| formula | space group | case | experiment | functional | remark | result |
|---|---|---|---|---|---|---|
| WSSe | P3m1, trigonal | neutral S-on-Se antisite (S_{Se}) (site 4 of 4), 36-atom supercell, elemental reference states | - | r2SCAN+rVV10 | doubtful: it includes the strain energy of another functional's geometry | E_f -0.67 eV |
| HfSSe | P3m1 | sheet, 3 layers | - | PBE+D3(BJ) | - | cleaving energy 0.44 J/m^2 |
| ordered Mg0.75Zn0.25O | P4/mmm, tetragonal | (110) surface, 10.6 Å thick | - | HSEsol | - | electron affinity (EA) 1.73 eV |
| CoFe3B2 | Fmm2, orthorhombic | (110) surface, 7.2 Å thick | - | LDA | - | DOS near E_F (about ±0.2 eV) 0.852 states/eV per atom; spin polarisation in the vicinity of the Fermi level -34.37 %; largest on-site spin moment 2.515 Bohr magnetons |
| ordered In0.5Al0.5P | R3m, rhombohedral | (11-20) surface, 8.0 Å thick | - | r2SCAN+rVV10 | doubtful: it includes the strain energy of another functional's geometry | surface energy σ 0.91 J/m^2 |
| Ga2CaS4 | Cccm, orthorhombic | neutral Ca vacancy defect (v_{Ca}), 28-atom supercell, elemental reference states | - | SevenNet-0 (machine-learned potential) | - | E_f 5.65 eV |
| Nb2CN | R-3m, rhombohedral | - | - | PBEsol | - | ΔH_f -0.96 eV per atom |
| ordered Hf0.5Ti0.5O2 | I-4m2, tetragonal | (100) surface, 3.9 Å thick | - | PBE | - | mean NN distance 1.904 Å; z_max − z_min of the slab's atomic positions 3.260 Å; shortest interatomic distance 1.790 Å |
| C40 TaSi2 | P6_222, hexagonal | (0001) surface, 8.8 Å thick | TaSi2 (P6222): work function = 4.71 eV (298 K) | PBEsol | - | workfunction 4.28 eV |
| Cu3Ca2O5 | Immm, orthorhombic | - | - | PBEsol | - | crystallographic density D_x 5.245 g/cm3; mean NN distance 2.024 Å; a-axis lattice constant 3.144 Å; lattice parameter b 3.841 Å; unit-cell parameter c 18.39 Å; mean interatomic distance between calcium and its 8 nearest neighbouring atoms 2.484 Å |
| GeSi5 | Imm2 | (010) surface, 5.8 Å film, hydrogen-capped | - | PET-OMat-S (machine-learned potential) | - | surface energy referenced to the bulk and molecular H2 0.080 J/m^2 |
| PdFe | P6_3/mmc, hexagonal | - | - | MEAM (force field) | - | frequency of the lowest Γ-point optical mode (negative values denote imaginary frequencies) 56.62 cm⁻¹ |